Calculations on the band of the Si-O stretch of OH bonded to Si (the lower in wavenumber of 2 such; 2 modes per cell) at the reacting site after the step O-H* + SiMe3(OEt) → O-SiMe2(OEt)* + CH4 on amorphous SiO₂ surface with 4.1 OH groups per nm² (lateral cell size 1.5 nm²) with rev-vdW-DF2 (remark: one small patch, and a learned potential made the glass; the product may have lower forms) yield a mean bond distance of the stretching bonds of 1.635 Å.